- Al4RhRu3 [Im-3m], neutral Al vacancy (V_Al), 32 atoms/cell: r2SCAN density of states N(E) averaged over approximately EF ± 0.4 eV 0.695 states/eV per atom
- PZnZr [P31m]: LDA density of states N(E) averaged over approximately EF ± 0.4 eV 0.534 states/eV per atom
- Pt4Si4TiZr3 [Pm], neutral Si antisite on the Pt site (Si_Pt) (site 1 of 4), 24 atoms/cell: PBEsol density of states N(E) averaged over approximately EF ± 0.4 eV 0.430 states/eV per atom
- In3GaAs2Sb2 [Pm], Sn substituting for Sb (4-fold site), 25% Sn: PBEsol density of states N(E) averaged over approximately EF ± 0.4 eV 0.386 states/eV per atom
- MoSe4Ta [P-6m2], neutral Se vacancy (V_Se) (next to 3 Ta), 24 atoms/cell: r²SCAN+D3(BJ) (remark: doubtful: the average over energy may be far from the value at the Fermi level itself, and can even change the other way) density of states N(E) averaged over approximately EF ± 0.4 eV 0.308 states/eV per atom
- Ca2Cu3O6Sr [P2/m], N-on-O substitution (N_O) (site 1 of 2), substitution level 1/12: PBE+D3 density of states N(E) averaged over approximately EF ± 0.4 eV 0.315 states/eV per atom
- Ge4Pd3Pt [Pm]: PBEsol density of states N(E) averaged over approximately EF ± 0.4 eV 0.274 states/eV per atom, mixing enthalpy with respect to Pnma PtGe and Pnma PdGe -6.732 meV/atom
- Co2Cu [P-3m1], Ni-on-Co substitution (Ni_Co), substitution level 1/18: r2SCAN density of states N(E) averaged over approximately EF ± 0.4 eV 0.660 states/eV per atom, spin polarization around the Fermi energy -59.16 %, total magnetization of the cell 30.78 μ_B, max. atomic spin moment ms 1.844 μ_B
- Nb2CN [Imm2], neutral N-on-C antisite, 32-atom cell: r2SCAN density of states N(E) averaged over approximately EF ± 0.4 eV 0.449 states/eV per atom
- Ta5NbN6 [P-62m]: PBE density of states N(E) averaged over approximately EF ± 0.4 eV 0.104 states/eV per atom
- TaMoS4 [P-6m2], As substituting for S (next to 3 Ta), 6.25% As: PBE density of states N(E) averaged over approximately EF ± 0.4 eV 0.365 states/eV per atom
- RuPdSi4 [R-3m], neutral Si-on-Pd antisite, 24-atom cell: PBE density of states N(E) averaged over approximately EF ± 0.4 eV 0.363 states/eV per atom
- calcium triphosphide [C2/m]: LDA density of states N(E) averaged over approximately EF ± 0.4 eV 0.062 states/eV per atom
- AlHf [P4/mmm], neutral Al vacancy (V_Al), 32 atoms/cell: r2SCAN density of states N(E) averaged over approximately EF ± 0.4 eV 0.671 states/eV per atom
- Ag4FO [P2/m]: SCAN density of states N(E) averaged over approximately EF ± 0.4 eV 0.241 states/eV per atom
- α-Ta2C [P-3m1], neutral Ta vacancy, 27-atom cell: r2SCAN density of states N(E) averaged over approximately EF ± 0.4 eV 0.369 states/eV per atom
- Si4TaW [Cmmm]: PBE density of states N(E) averaged over approximately EF ± 0.4 eV 0.247 states/eV per atom
- PdPtSi [I-4m2], neutral Si antisite on the Pt site (Si_Pt), biaxial ε∥ = +3% on (001), 24 atoms/cell: PBEsol density of states N(E) averaged over approximately EF ± 0.4 eV 0.428 states/eV per atom
- Ge3Si2Sn [P3m1], neutral Si vacancy (V_Si) (site 2 of 2), 24 atoms/cell: r2SCAN density of states N(E) averaged over approximately EF ± 0.4 eV 0.177 states/eV per atom
- AsInMo6 [Pm-3], Si-on-In substitution (Si_In), substitution level 1/4: PBEsol density of states N(E) averaged over approximately EF ± 0.4 eV 0.528 states/eV per atom
- Ag4Al [R-3m]: r2SCAN density of states N(E) averaged over approximately EF ± 0.4 eV 0.271 states/eV per atom
- rock-salt TiN [Fm-3m], neutral N vacancy, 54-atom cell: LDA density of states N(E) averaged over approximately EF ± 0.4 eV 0.409 states/eV per atom
- Mo2S8TaW [Pmm2], neutral W antisite on the S site (W_S) (next to 1 Mo and 2 W), 24 atoms/cell: rVV10 density of states N(E) averaged over approximately EF ± 0.4 eV 0.306 states/eV per atom
- ordered LaMg0.75Zn0.25 [Im-3m], neutral Mg vacancy (V_Mg), 32 atoms/cell: PBE density of states N(E) averaged over approximately EF ± 0.4 eV 1.090 states/eV per atom
- HfIr2Si4Ti [Pm]: r²SCAN+D3(BJ)-ATM density of states N(E) averaged over approximately EF ± 0.4 eV 0.459 states/eV per atom
- AlAsGaN [P3m1], C-on-N substitution (C_N) (1-fold site), C doping level: 12.5%: r2SCAN density of states N(E) averaged over approximately EF ± 0.4 eV 0.091 states/eV per atom
- LaPt5 [P6/mmm], Cu-on-Pt substitution (Cu_Pt) (6-fold site), Cu doping level: 10%: PW91 density of states N(E) averaged over approximately EF ± 0.4 eV 0.667 states/eV per atom
- C3GeSi3Sn [P3m1], neutral Si vacancy (V_Si) (next to 3 C), 32 atoms/cell: PBEsol density of states N(E) averaged over approximately EF ± 0.4 eV 0.097 states/eV per atom
- tungsten tetraboride [Immm], C-on-B substitution (C_B), +1.5% (001) epitaxial strain, dopant fraction 1/32: r²SCAN+SOC density of states N(E) averaged over approximately EF ± 0.4 eV 0.109 states/eV per atom
- B1 zirconium carbide, neutral O interstitial defect (O_i), 32 atoms/cell: PBE density of states N(E) averaged over approximately EF ± 0.4 eV 0.157 states/eV per atom
- K2Pb7 [P-3m1]: PBEsol density of states N(E) averaged over approximately EF ± 0.4 eV 0.529 states/eV per atom
- C49 hafnium disilicide [Cmcm], neutral Si vacancy (V_Si) (next to 4 Hf and 4 Si), 30 atoms/cell: PBEsol density of states N(E) averaged over approximately EF ± 0.4 eV 0.251 states/eV per atom